When InGa₂ (space group I4/mmm, no. 139) (uniaxial strain ε = +2% along [100]) is calculated with HSEsol (remark: doubtful: the k-mesh, or the interpolation on it, may be too coarse), the density of states within about 0.2 eV of the Fermi level is 0.307 states/eV per atom and the mean Fermi velocity is 13.40 10⁵ m/s.
We ran DFT-PBEsol on Hf₂Si (space group I4/mcm, no. 140) (uniaxial strain ε = +1.5% along [100]) and found that its density of states within about 0.2 eV of the Fermi level is 0.412 states/eV per atom, its energy relative to the unstrained cell is 2.775 meV/atom and its uniaxial stress, positive in tension is 3.283 GPa.
We ran r2SCAN-L on Au2AgCu2In (space group P-6m2) and found that its density of states within about 0.2 eV of the Fermi level is 0.295 states/eV per atom.
When AgSe (space group I4/m) (+2.4% uniaxial strain along [001], other dimensions held) is calculated with TASK, the density of states within about 0.2 eV of the Fermi level is 0.335 states/eV per atom.
When V2B (space group I4/mcm) is calculated with DFT-r2SCAN, the density of states within about 0.2 eV of the Fermi level is 0.570 states/eV per atom.
We ran rMS-RPBEl on Mn₇Ru (space group Im3̄m, no. 229) (remark: doubtful: the cell isn't fully relaxed) and found that its density of states within about 0.2 eV of the Fermi level is 0.899 states/eV per atom, its spin polarisation near the Fermi level is 84.01 % and its largest spin moment on one atom is 3.135 μB.
When InGaNSb (space group P3m1) (at 3 GPa) is calculated with DFT-PBEsol, the density of states within about 0.2 eV of the Fermi level is 0.295 states/eV per atom.
We ran DFT-r2SCAN on delta-Pd₂Al₃ (uniaxial strain ε = -2% along [11̄00]) and found that its density of states within about 0.2 eV of the Fermi level is 0.213 states/eV per atom, its energy relative to the unstrained cell is 3.810 meV/atom and its uniaxial stress, positive in tension is -3.869 GPa.
When TiAu₄ (space group I4/m, no. 87) (biaxially strained by -2% in the (001) plane) is calculated with DFT-HSE06 (remark: doubtful: the average over energy may be far from the value at the Fermi level itself, and can even change the other way), the density of states within about 0.2 eV of the Fermi level is 0.406 states/eV per atom.
When TaZr₄W₅ (space group P4/mmm, no. 123) is calculated with optPBE-vdW, the density of states within about 0.2 eV of the Fermi level is 1.456 states/eV per atom.
When SrAuIn₂Ge (space group I4mm, no. 107) is calculated with DFT (LDA), the density of states within about 0.2 eV of the Fermi level is 0.273 states/eV per atom.
We ran DFT-PBEsol on WMo₃N₄ (space group C2/m, no. 12) (uniaxially strained by +2% along [001], zero transverse strain) and found that its density of states within about 0.2 eV of the Fermi level is 0.446 states/eV per atom, its energy relative to the unstrained cell is 7.263 meV/atom and its uniaxial stress, positive in tension is 11.85 GPa.